DFT results

Ti-Ni-Pt-In compound TiNiPtIn in F-43m by DFT-r2SCAN => minimum nickel–indium bond distance d_min 2.72 angstrom, minimum titanium–nickel bond distance d_min 2.72 angstrom, minimum titanium–platinum bond distance d_min 2.72 angstrom
Pr2TeS2 in P-3m1 by r2SCAN+rVV10 => cell volume per atom 29 Å^3/atom
Pd5Te7 (palladium telluride) in C2/m by DFT-HSE06 => calculated VBM–CBM gap 0.0 eV
BiP4O12 in C2/c by DFT-HSE06 => calculated smallest valence-to-conduction band separation at the same k-point 1.28 eV, calculated Eg^SOC 0.75 eV
Sc-Ti-Zn compound Sc5TiZn6 in Cmmm by DFT-r2SCAN => shear modulus 46.8 GPa, tensile modulus 119 GPa, Poisson's ratio 0.27, crystallographic density Dx 5.12 g/cc, B 85.1 GPa, universal elastic anisotropy index 2.0
RbKMnS3 (rubidium potassium manganese sulfide) in P-1 by r2SCAN+rVV10 => net spin moment 0.0 μ_B/atom
Cr-Co-Pt compound Cr2CoPt8 in C2/m by DFT-r2SCAN => density of states at the Fermi level with spin-orbit coupling 0.92 per eV per atom, E_coh with spin-orbit coupling 5.02 eV per atom
YAm2O6 (yttrium americium oxide) in Immm by DFT-r2SCAN => net spin moment 1.0 μ_B/atom
BaCa2RuO5 in Immm by DFT-r2SCAN => shear modulus 69.9 GPa, tensile modulus 178 GPa, Poisson's ratio 0.28, crystallographic density Dx 5.29 g/cc, B 131 GPa, universal elastic anisotropy index 0.71
NiRh18Zn10B8 (nickel rhodium zinc boride) in P4/mbm by DFT-r2SCAN => average Bader volume of Ni 10.9 Å3, average Bader volume of Rh 15.2 Å3, average Bader volume of Zn 10.9 Å3, average Bader volume of B 6.6 Å3
La8SnBi3Te4 (lanthanum tin bismuth telluride) in R-3m by r2SCAN+rVV10 => heat of formation -1.6 eV per atom
Rb3NaCr2O8 (rubidium sodium chromium oxide) in P-3m1 by DFT-r2SCAN => average Bader volume of Rb 24.9 Å3, average Bader volume of Na 8.4 Å3, average Bader volume of Cr 7.1 Å3, average Bader volume of O 17.6 Å3
Tl2BaO2 (thallium barium oxide) in R-3m by r2SCAN+rVV10 shifted to the HSE06 gap => refractive index perpendicular to the c axis at 589 nm 2.79, nc(589 nm) 2.87
Zr-Mn-Al compound ZrMn5Al7 in Cm by DFT-r2SCAN => Drude plasma frequency 1.45 eV, RMS Fermi velocity 1.47 ×10⁵ m/s, ρλ 37.0 ×10⁻¹⁶ Ω m², min. plasma freq. 1.31 eV, largest principal value of ωp 1.57 eV, resistivity–mean free path product along the best axis 33.4 ×10⁻¹⁶ Ω m²
EuCs2At4 in I4/mmm by r2SCAN+rVV10 shifted to the HSE06 gap => lowest photon energy with direct absorption coefficient α_dir ≥ 1 μm⁻¹ 3.25 eV, calculated E_onset − Eg 0.25 eV, lowest photon energy with direct absorption coefficient α_dir ≥ 10 μm⁻¹ 3.92 eV, direct optical absorption coefficient α at λ = 589 nm 0.00 per μm, ideal solar cell efficiency for a 0.5 μm thick absorber with direct absorption only 2.6 %
CuCsCl2F in Fmmm by r2SCAN+rVV10 => electron DOS mass mde 3.3 mₑ, conduction-band effective DOS at room temperature 1.5e+20 cm^-3, spacing of the two lowest conduction bands in the spin channel of the CBM 0.39 eV, hole effective mass mp* 0.90 mₑ, mdh* 1.5 mₑ, valence-band effective DOS at room temperature 4.4e+19 cm^-3